Calculated properties

Within HSE, a neutral Ga-on-Sb antisite in Ni5Ga2Sb [I4/mmm] (32-atom cell) is found to have a density of states N(E) averaged over approximately E$_{F}$ ± 0.4 eV of 0.347 states/eV per atom. A Te atom occupying an As lattice site in InB$_{3}$P$_{2}$As$_{2}$ [Amm2, no. 38] (1 out of 18) was studied in BEEF-vdW, where its density of states N(E) averaged over approximately E$_{F}$ ± 0.4 eV equals 0.124 states/eV per atom.